- HfCl3F···HF precursor complex on the gas-phase protolysis pathway to HfCl2F2 + HCl, S = 0: ωB97X-D3(BJ) Hf-Cl bond length (bond that breaks during the reaction) 2.39 Å, hafnium-chlorine bond order from Mayer analysis for the bond that the reaction breaks 0.95, H-F bond length (bond that breaks during the reaction) 0.95 Å, hydrogen-fluorine bond order from Mayer analysis for the bond that the reaction breaks 0.89, r(Hf–F) for the bond made in the reaction 2.45 Å, bond order (Mayer) of the Hf–F bond formed on going from reactants to products 0.22